Computed values

compound  symmetry  measured  functional  remark  total magnetic moment per atom [Bohr magnetons per atom]
Cs2SnI2Br4  I4/mmm  -  r²SCAN+rVV10  -  0.00
NiAuF6  P-1  -  r²SCAN+U  -  0.12
Ni4As3Se5  R3  -  DFT (r2SCAN)  -  0.06
MnO  Pbca  -  r²SCAN+U  -  0.00
La4C2IBr4  Immm  -  r²SCAN+rVV10  -  0.00
Fr2ThBr6  Fm-3m  -  r²SCAN+rVV10  -  0.00
Li7PaO6  R3  -  r²SCAN+rVV10  -  0.00
OsNiSr2O6  I4/m  -  r²SCAN+U  -  0.40
FeLi2O3  R-3c  -  DFT (r2SCAN)  -  0.00
LaCoGeH2  P-6m2  -  r²SCAN+rVV10  -  0.00
LiH6AsO6  P31c  -  r²SCAN+rVV10  -  0.00
LaPTe  P2_1/m  -  DFT (r2SCAN)  -  0.00
ErKTe2  R-3m  -  rev-vdW-DF2  4f moments left out  0.00
SrBaK2As2  P2_1/m  -  r²SCAN+rVV10  -  0.00
Sn5Li13  P-3m1  -  DFT (PBE)  -  0.00
Cd2PtY  Fm-3m  -  DFT (r2SCAN)  -  0.00
CoTl2O3  P2_1  -  r²SCAN+U  -  0.00
Mn2CuSrO6  Cmmm  -  r²SCAN+U  -  0.50
Li2SiAs2  P2_12_12_1  -  r²SCAN+rVV10  -  0.00
layered LiVO2  R-3m  -  DFT (PBE)  -  0.00
Au2La  P6/mmm  -  DFT (PBE)  -  0.00
PdMnCsF6  P4_1  -  r²SCAN+rVV10  -  0.22
Rb2IrF6  P-3m1  -  DFT (r2SCAN)  -  0.00
Gd6O7NF  Cm  -  DFT (r2SCAN)  -  0.00
LuMg3  R-3m  -  DFT (r2SCAN)  -  0.00
Ba2YInTe5  Cmc21  -  DFT (PBE)  -  0.00
Fe3Li8N6  P-4m2  -  DFT (r2SCAN)  -  0.00
LuZr5CdIn  P4/mmm  -  r²SCAN+rVV10  the magnetic order is undecided  0.06
Zn3Pt2Sr  P6/mmm  -  DFT (r2SCAN)  -  0.00
K2COS2·2H2O  C2  -  DFT (r2SCAN)  -  0.00
CrRbCl3  Pm-3m  -  DFT (PBE)  -  0.80
NiCoFeMn  P4mm  NiCoFeMn (fcc, Fm-3m): saturation moment per atom = 0.19 μB (as-cast, not at 0 K)  DFT (r2SCAN)  -  2.37